Calculated properties

Pt₄S₂SeOTe₄ (Cm) by HSE12 (remark: doubtful: it includes the strain energy of another functional's geometry) -> mixing energy relative to Pt₂SSeTe₂ and Pt₂SOTe₂ in the P3m1 structure 9.701 meV/atom